PBEsol run on NaAlSe2 [I-42d] finished: static k value = 8.5
MN12-SX run on C4H6O4 [P21/c] finished: theoretical min. direct gap = 5.607 eV
r2SCAN run on Al7N3P3As [Imm2] finished: density = 3.021 g/cm³, nearest-neighbor distance averaged over all atoms = 2.132 Å, unit-cell edge length a = 3.589 Å, unit-cell parameter b = 3.590 Å, c-axis length = 34.02 Å, mean radius of the first coordination shell around the aluminum site = 2.168 Å
AM05 run on TiW3S6Se2 [R-3m] finished: average DOS within approximately ±0.4 eV of the Fermi level = 0.505 states/eV per atom
HSE06 run on KYbBr3 [Pm-3m], -0.75% biaxial strain in the (111) plane finished: mean atomic volume = 35.7 Å³ per atom
HSE06 run on Al4MnPd5 [P4/mmm] (remark: not the ground state) finished: mean atomic volume = 14.5 Å³ per atom
r2SCAN run on Ag2SnSbSe4 [P2/m] finished: mean atomic volume = 23.4 Å³ per atom
HSE06 run on Zn2HgS2Te [I-4m2], at 1.5 GPa finished: theoretical band gap = 1.40 eV
HSE06 run on SrSc2S3O [Cmc21], +2.25% biaxial strain in the (001) plane, other dimensions held finished: theoretical band gap = 2.28 eV
PBEsol run on Ti5Fe4Au [P4/mmm] finished: incompressibility = 194 GPa
PET-OMAD-S (machine-learned potential) run on Pd5AuAgIn5 [Cm], +0.5% biaxial strain in the (100) plane finished: mean atomic volume = 20.1 Å³ per atom
PBEsol run on Eu3ScPt4 [P4/mmm] finished: vt (polycrystal) = 1.599 km s⁻¹, θD from elastic constants = 195.3 K
SG4 run on BaPtZn3 [Pm-3m] finished: theoretical band gap = 0.00 eV
MACE-MPA-0 (machine-learned potential) run on Cd6S3Se2Te [R3m] finished: GH = 13.45 GPa, E_VRH = 36.48 GPa, second-order elastic constant C11 = 60.46 GPa, second-order elastic constant C12 = 35.05 GPa, second-order elastic constant C13 = 29.09 GPa, second-order elastic constant C33 = 73.07 GPa
MGGAC run on K2Se5 [C2/m], at 2 GPa finished: theoretical band gap = 1.49 eV
PET-OMAD-S (machine-learned potential) run on RuCuZn2 [R-3m] finished: frequency of the lowest Γ-point optical mode (negative values denote imaginary frequencies) = 79.73 cm^-1
r2SCAN run on TiVGe2 [Pmm2], +3% biaxial strain in the (100) plane finished: distance from V to its farthest first-shell neighbor = 2.979 Å, out-of-plane strain ε⊥ for the (100) orientation = -2.659 %
OFR2 run on NbMo3CN3 [P3m1] finished: average DOS within approximately ±0.2 eV of the Fermi level = 0.332 states/eV per atom
r2SCAN run on UTi2 [Fd-3m] finished: average DOS within approximately ±0.2 eV of the Fermi level = 1.875 states/eV per atom, GH = 31.29 GPa, E_VRH = 85.23 GPa, Poisson's ratio (Voigt–Reuss–Hill average) = 0.362, isotropic aggregate VP = 3.801 km s⁻¹, vt (polycrystal) = 1.768 km s⁻¹
PBEsol run on LaSn [Cmcm] finished: mean atomic volume = 30.9 Å³ per atom
HISS run on TaCo4Al5 [P4/mmm] finished: theoretical band gap = 0.00 eV
PBEsol run on LaBi2 [Cmmm] finished: density = 9.977 g/cm³, nearest-neighbor distance averaged over all atoms = 3.328 Å, unit-cell edge length a = 4.703 Å, unit-cell parameter b = 16.85 Å, c-axis length = 4.678 Å, closest interatomic contact involving bismuth = 3.293 Å
SevenNet-0 (machine-learned potential) run on Al4B2As5Sb [P3m1] (remark: without LO-TO splitting) finished: highest Γ-point phonon frequency = 569 cm^-1
r2SCAN run on CoPdNi2Si4 [Pm], -3% biaxial strain in the (001) plane finished: distance from Si to its farthest first-shell neighbor = 2.666 Å, out-of-plane strain ε⊥ for the (001) orientation = 2.887 %